First-principles data

one Hf atom on suspended single-layer 1H-MoS2 with a vacancy cluster of one Mo plus its six nearest-neighbour S atoms was studied in RPBE on r2SCAN+rVV10 geometries (remark: not checked against measurements; may not be converged; the empty opening is metastable; leaving the opening costs more), where its trans-sheet penetration energy barrier measured from the as-landed position equals 0.56 eV. a single sodium atom on free-standing graphene with a V2(555-777) defect was studied in r2SCAN+rVV10 (remark: not checked against measurements), where its trans-sheet penetration energy barrier measured from the as-landed position equals 9.02 eV. one In atom on an ideal, vacancy-free hexagonal bilayer SiO2 film (free-standing) was studied in rev-vdW-DF2 on r2SCAN+rVV10 geometries (remark: not checked against measurements), where its trans-sheet penetration energy barrier measured from the as-landed position equals 1.52 eV. Zn single atom on defective free-standing 1H-WS2 monolayer with a four-atom vacancy (1 W + 3 neighbouring S) cut from the upper side was studied in r2SCAN+rVV10 (remark: not checked against measurements; leaving the opening costs more), where its energy barrier for penetration through the sheet from above, measured from the landing site equals 0.17 eV and its penetration barrier from below, relative to the landing site equals 0.09 eV. single Fe atom on freestanding monolayer h-BN with a divacancy was studied in r2SCAN+rVV10 (remark: not checked against measurements; leaving the opening costs more), where its trans-sheet penetration energy barrier measured from the as-landed position equals 0.16 eV. Within r2SCAN+rVV10, lone Sb atom on a substrate-free pristine InSe single layer (remark: not checked against measurements; assumes that the spin changes freely) is found to have a trans-sheet penetration energy barrier measured from the as-landed position of 1.19 eV. single Cr atom on unsupported 1H-phase WSe2 monolayer with one substitutional O at an upper-face Se site was studied in r2SCAN+rVV10 (remark: not checked against measurements; assumes that the spin changes freely), where its energy barrier for penetration through the sheet from above, measured from the landing site equals 2.43 eV and its penetration barrier from below, relative to the landing site equals 2.21 eV. one Sn atom on free-standing pristine monolayer GaSe was studied in rev-vdW-DF2 on r2SCAN+rVV10 geometries (remark: not checked against measurements; may not be converged; assumes that the spin changes freely), where its trans-sheet penetration energy barrier measured from the as-landed position equals 1.39 eV. Nb adatom on a free-standing 1H-WS2 monolayer with a V_S2 column vacancy (top and bottom S of the same column missing) was studied in rev-vdW-DF2 on r2SCAN+rVV10 geometries (remark: not checked against measurements), where its trans-sheet penetration energy barrier measured from the as-landed position equals 4.15 eV. Within HSE06+rVV10 on r2SCAN+rVV10 geometries, one Pt atom on suspended graphene with a C mono-vacancy under 6% tensile biaxial strain (remark: not checked against measurements; leaving the opening costs more) is found to have a trans-sheet penetration energy barrier measured from the as-landed position of 1.02 eV. Within HSE06+rVV10 on r2SCAN+rVV10 geometries, one Ta atom on suspended single-layer 1H-WS2 with two adjacent S2 double vacancies, each an empty column (remark: not checked against measurements; leaving the opening costs more) is found to have a trans-sheet penetration energy barrier measured from the as-landed position of 2.65 eV. one Mo atom on defect-free freestanding single-layer 1T-PtSe2 was studied in rev-vdW-DF2 on r2SCAN+rVV10 geometries (remark: not checked against measurements; a trap on the path costs more to leave; this method shows no barrier at that structure), where its trans-sheet penetration energy barrier measured from the as-landed position equals -0.03 eV. one Sc atom on free-standing monolayer 1H-MoSe2 with one Mo vacancy was studied in r2SCAN+rVV10 (remark: not checked against measurements; the atom falls into the opening, which then holds it; leaving the opening costs more), where its trans-sheet penetration energy barrier measured from the as-landed position equals 0.00 eV. one Pt atom on free-standing monolayer 1H-NbS2 with two S vacancies, one in each face and as close as they can be was studied in RPBE on rev-vdW-DF2 geometries (remark: not checked against measurements; leaving the opening costs more), where its trans-sheet penetration energy barrier measured from the as-landed position equals 1.36 eV. Within rev-vdW-DF2 on r2SCAN+rVV10 geometries, one Au atom on free-standing monolayer h-BN with a six-atom hole (one ring) whose 6 rim atoms each carry one H (remark: not checked against measurements) is found to have a trans-sheet penetration energy barrier measured from the as-landed position of 0.66 eV. Within RPBE on r2SCAN+rVV10 geometries, single tantalum adatom on an unsupported perfect monolayer of h-BN (remark: not checked against measurements; assumes that the spin changes freely) is found to have a trans-sheet penetration energy barrier measured from the as-landed position of 3.26 eV.